Simulation summary

When the Ti_Nb + O_i defect complex in niobium metal (Nb) [Im-3m, #229] (108-site supercell, 1.95 Å apart, sharing 4 host neighbours, O beside 5 Nb) is calculated with r2SCAN meta-GGA, the closest O-Nb contact is 2.08 angstrom.